First-principles data

Task: estimate the r²SCAN+rVV10 result for t-phase ZrO2 (P42/nmc) with 6.25% Al (cation-site basis) and 1.56% compensating O vacancies (O-site basis) (coherent with the (001) plane of the polar phase at +1% biaxial strain, in its own most stable orientation, one SQS supercell (Zr30Al2O63)) (remark: this method missed its lab check; the tetragonal cell is distorted, and is tetragonal only on average; functionals disagree widely).
Answer: mean static permittivity (at fixed strain) 30.6, static permittivity normal to the film (at fixed strain, with its fourfold axis in the film's plane) 36.9, lowest principal static permittivity (at fixed strain) 18.8, middle principal static permittivity (at fixed strain) 35.4 and highest principal static permittivity (at fixed strain) 37.5

Q: What does r²SCAN + a Boltzmann size-effect model give for delta-Pd2Al3 [P-3m1] ((0001) top surface, current along [11-20], single crystal with fully diffuse surfaces) (remark: not checked against measurements; its bulk resistivity comes from a calculation that missed its lab check)?
A: The thin-film resistivity at 295 K (5 nm thick) is 16.3 μΩ cm, the thin-film resistivity at 295 K (10 nm thick) is 11.2 μΩ cm and the thin-film resistivity at 295 K (20 nm thick) is 8.38 μΩ cm.